Calculated properties

| Crystal | Case | Functional | Remark | Result |
|---|---|---|---|---|
| transition state for diffusion of N into the stepped Mo(321) surface | between the most favorable site in the first 2.15 Å below the surface and the most favorable one 2.15–4.3 Å down, 1.8 N atoms/nm² | rev-vdW-DF2 | - | vibrational frequency of N in the fixed host (lower of two modes across the path) 630 cm⁻¹; vibrational frequency of N in the fixed host (higher of two modes across the path) 664 cm⁻¹ |
| additional N atom in a-WSi2 | in one cell, at the highest saddle of the easiest endless path, with nearby atoms Si 1.79, Si 1.83, W 2.13, W 2.16 Å away | r²SCAN | a learned potential made the glass; no mode is imaginary here, as the unstable one also moves the host | vibrational frequency of N in the fixed host (lowest of three modes) 81 cm⁻¹; vibrational frequency of N in the fixed host (middle of three modes) 594 cm⁻¹; vibrational frequency of N in the fixed host (highest of three modes) 694 cm⁻¹ |
| N at a subsurface interstitial site of Si-terminated ZrSi2(021) | axes c < a < b, 1.6 N atoms/nm², most stable site 2.58 to 5.16 Å deep | rev-vdW-DF2 | - | vibrational frequency of N in the fixed host (lowest of three modes) 322 cm⁻¹; vibrational frequency of N in the fixed host (middle of three modes) 578 cm⁻¹; vibrational frequency of N in the fixed host (highest of three modes) 708 cm⁻¹ |
| transition state for N diffusion into Al-terminated RuAl(100) | 4 N adatoms per cell (5.6 per nm²), the least tightly bound one between its lowest-energy adsorbed and absorbed (up to 2.15 Å deep) states, the rest staying on the surface | rev-vdW-DF2 | the saddle leads to a state with another adatom moved | vibrational frequency of N in the fixed host (higher of two modes across the path) 727 cm⁻¹ |
| subsurface N_i in MoSi2(112) (tetragonal, Si termination) | nitrogen overlayer of 4.8 atoms/nm² (4 per cell), most loosely bound atom at its most stable interstitial site within a depth of 2.15 Å, others left adsorbed | rev-vdW-DF2 | - | vibrational frequency of N in the fixed host (lowest of three modes) 421 cm⁻¹; vibrational frequency of N in the fixed host (middle of three modes) 450 cm⁻¹; vibrational frequency of N in the fixed host (highest of three modes) 837 cm⁻¹ |
| N at a subsurface interstitial site of Si-terminated IrSi(011) | axes b < a < c, 1.3 N atoms/nm², most stable site 2.15 to 4.3 Å deep | rev-vdW-DF2 | a whole plane shifted sideways, so it may depend on the slab's size | vibrational frequency of N in the fixed host (lowest of three modes) 482 cm⁻¹; vibrational frequency of N in the fixed host (middle of three modes) 586 cm⁻¹; vibrational frequency of N in the fixed host (highest of three modes) 756 cm⁻¹ |
| the transition state for diffusion of N into the Ru(10-10) surface | 1.4 N atoms/nm², between its most stable site on the surface and that up to 2.15 Å deep | rev-vdW-DF2 | - | vibrational frequency of N in the fixed host (lower of two modes across the path) 474 cm⁻¹; vibrational frequency of N in the fixed host (higher of two modes across the path) 752 cm⁻¹ |
| additional N atom in a-Ta36Si14N50 | in one cell, at the most stable site, with nearby atoms Si 1.74, Si 1.79, Ta 2.16, Ta 2.18 Å away | r²SCAN | a learned potential made the glass | vibrational frequency of N in the fixed host (lowest of three modes) 569 cm⁻¹; vibrational frequency of N in the fixed host (middle of three modes) 657 cm⁻¹; vibrational frequency of N in the fixed host (highest of three modes) 728 cm⁻¹ |
| N incorporated interstitially just under the mixed Ni–Si termination of NiSi(111) | axes b < a < c, the most weakly bound atom of an adsorbed layer of 10.4 N atoms/nm² (8 per cell), with the others left on the surface, most stable site up to 2.15 Å deep | rev-vdW-DF2 | a whole plane shifted sideways, so it may depend on the slab's size; metastable, as a structure with a displaced host atom lies lower | vibrational frequency of N in the fixed host (lowest of three modes) 340 cm⁻¹; vibrational frequency of N in the fixed host (middle of three modes) 556 cm⁻¹; vibrational frequency of N in the fixed host (highest of three modes) 742 cm⁻¹ |
| nitrogen interstitial in the subsurface region of Cu(111) | N: 2.0 at./nm², strongest-binding site 2.15–4.3 Å deep | rev-vdW-DF2 | - | vibrational frequency of N in the fixed host (lowest of three modes) 490 cm⁻¹; vibrational frequency of N in the fixed host (middle of three modes) 499 cm⁻¹; vibrational frequency of N in the fixed host (highest of three modes) 520 cm⁻¹ |